Calculated properties

Q: What does rev-vdW-DF2 give for gaseous La(ptac)3(bipy) (from the crystal with space group P-1, 2 formula units per primitive cell, hypothetical packing copied from the Ce analogue)?
A: The dipole moment is 13.93 D, the average La–O bond length is 2.461 angstrom and the average La–N bond length is 2.721 angstrom.

Task: estimate the ωB97X-D3(BJ) result for gaseous In(CH3)2Br.
Answer: dipole moment 3.80 D

Task: estimate the ωB97M-V without VV10//ωB97X-D3(BJ) result for gaseous MnCp(CO)(PF3) (name: carbonyl(cyclopentadienyl)(trifluorophosphine)manganese) (remark: a ground state's spin is unsure).
Answer: dipole moment 2.10 D

Task: estimate the scalar-relativistic r²SCAN result for the Re + Os system (two neutral atoms in free space) (μ < 0 if Os is δ−, lowest-energy electronic solution found).
Answer: electric dipole moment at an internuclear distance of 1 Å -0.74 D, electric dipole moment at an internuclear distance of 1.1 Å -0.64 D, electric dipole moment at an internuclear distance of 1.2 Å -0.55 D, electric dipole moment at an internuclear distance of 1.3 Å -0.42 D, electric dipole moment at an internuclear distance of 1.4 Å -0.35 D and electric dipole moment at an internuclear distance of 1.5 Å -0.35 D

Q: What does rev-vdW-DF2 give for gaseous GaC7H16N, the monomer of Ga2(C5H10N)2(Me)4 (C5H10N has SMILES [NH-]C1CCCC1) (from the crystal with space group P21, hypothetical packing copied from the Al analogue)?
A: The dipole moment is 0.16 D and the lowest harmonic frequency ω_min is 10 1/cm.

Task: estimate the rev-vdW-DF2 result for gaseous Fe2(C3H6Se2)(CO)6 (C3H6Se2 has SMILES [Se-]CCC[Se-]) (from the crystal with space group P21, 2 formula units per primitive cell, an ordered model of a disordered crystal).
Answer: dipole moment 5.34 D, lowest harmonic frequency ω_min 24 1/cm, average Fe–C bond length 1.768 angstrom, average Fe–Se bond length 2.384 angstrom and mean bridged Fe-Fe distance 2.555 angstrom

Q: What does ωB97X-D3(BJ) give for gaseous Pt(CH3)2Cl2(CO)2?
A: The dipole moment is 1.60 D.

Task: estimate the rev-vdW-DF2 result for gaseous Fe(C19H33)(C5H5) (C19H33 has SMILES CCCCCCCCCCCCCCc1ccc[cH-]1) (corresponding to the crystal of space group C2/c with a primitive cell of 4 formula units).
Answer: dipole moment 0.46 D and average Fe–C bond length 2.034 angstrom

Q: What does ωB97X-D3(BJ) give for gaseous MoH2(cyclo[C(CHCH3)CHCHCHCH])(EtCp)?
A: The dipole moment is 1.31 D.

Q: What does ωB97X-D3(BJ) give for gaseous Pt(CH3)3Br?
A: The dipole moment is 4.52 D.

Q: What does ωB97X-D3(BJ) give for gaseous Mo(OSi(OSiH3)3)(CH3O)Cl4?
A: The dipole moment is 2.91 D.

Task: estimate the rev-vdW-DF2 result for gaseous Tb(C5Me5)2(allyl) (corresponding to the crystal of space group I4̄ with a primitive cell of 4 formula units).
Answer: dipole moment 1.53 D and average Tb–C bond length 2.655 angstrom

Q: What does ωB97M-V without VV10//ωB97X-D3(BJ) give for gaseous BMe2(OPh) (name: dimethyl(phenoxy)borane)?
A: The dipole moment is 1.02 D.

Task: estimate the rev-vdW-DF2 result for gaseous Cu(hfac)2(C4H4N2) (C4H4N2 has SMILES c1cncnc1) (corresponding to the crystal of space group I41cd with a primitive cell of 8 formula units).
Answer: dipole moment 6.55 D, average Cu–O bond length 1.958 angstrom and average Cu–N bond length 2.004 angstrom

Task: estimate the ωB97X-D3(BJ) result for gaseous Pt(CH2CHCH2)(N(CH3)2).
Answer: dipole moment 0.74 D

Task: estimate the ωB97X-D3(BJ) result for gaseous Co(NH2NH)(EtCp).
Answer: dipole moment 3.06 D